Within DFT-r2SCAN, a Zn interstitial (Zn_i) in Cu7Ge (space group Fm-3m, cubic) (remark: with one Cu atom pushed out of its site, sensitive to the k-mesh) is found to have an insertion voltage for a single Zn atom of -1.41 V.
A Zn interstitial (Zn_i) in Ni4LaSi (space group Cmmm, orthorhombic) was studied in DFT-r2SCAN (remark: with one Ni atom pushed out of its site), where its insertion voltage for a single Zn atom equals -0.91 V and its change in cell volume induced by one extra zinc atom equals 10.8 Å^3.
Interstitial Zn in TaNb2B4 (space group Immm) was studied in DFT-r2SCAN, where its insertion voltage for a single Zn atom equals -4.06 V, its change in cell volume induced by one extra zinc atom equals 19.4 Å^3 and its change in total magnetic moment of the cell on adding one Zn atom equals 0.00 μ_B.
A Zn interstitial (Zn_i) in Cd4HgTe5 (space group R3m, rhombohedral) was studied in r2SCAN+rVV10 (remark: with one Hg atom pushed out of its site, may include the filling of a band), where its insertion voltage for a single Zn atom equals -0.44 V.
Interstitial Zn in Pb3SnTe4 (space group P4/mmm) was studied in r2SCAN+rVV10, where its insertion voltage for a single Zn atom equals -0.53 V, its change in cell volume induced by one extra zinc atom equals 31.6 Å^3 and its change in total magnetic moment of the cell on adding one Zn atom equals 0.00 μ_B.
A Zn interstitial (Zn_i) in Ga2SiTe (space group I-42d, tetragonal) was studied in r2SCAN+rVV10 (remark: with one Ga atom pushed out of its site), where its insertion voltage for a single Zn atom equals -0.84 V and its change in cell volume induced by one extra zinc atom equals 15.2 Å^3.
A Zn interstitial (Zn_i) in trinickel boride (space group Pnma, orthorhombic) was studied in DFT-r2SCAN (remark: with one B atom pushed out of its site), where its insertion voltage for a single Zn atom equals -1.15 V and its change in cell volume induced by one extra zinc atom equals 16.5 Å^3.
A Zn interstitial (Zn_i) in Pt13B2 (space group P-1, triclinic) was studied in DFT-r2SCAN, where its insertion voltage for a single Zn atom equals -0.49 V, its change in cell volume induced by one extra zinc atom equals 1.1 Å^3 and its change in total magnetic moment of the cell on adding one Zn atom equals 0.00 μ_B.
A Zn interstitial (Zn_i) in magnesium dimolybdate (space group P21/c, monoclinic) was studied in DFT-r2SCAN, where its insertion voltage for a single Zn atom equals -0.47 V, its change in cell volume induced by one extra zinc atom equals -14.8 Å^3 and its change in total magnetic moment of the cell on adding one Zn atom equals 0.00 μ_B.
Within DFT-r2SCAN, a Zn interstitial (Zn_i) in Ni7B3 (space group P63mc, hexagonal) (remark: with one B atom pushed out of its site) is found to have an insertion voltage for a single Zn atom of -1.10 V and a change in cell volume induced by one extra zinc atom of 16.2 Å^3.
Within DFT-r2SCAN, interstitial Zn in NiPt3Si4 (space group P21/m) (remark: with one Ni atom pushed out of its site) is found to have an insertion voltage for a single Zn atom of -0.90 V and a change in cell volume induced by one extra zinc atom of 17.7 Å^3.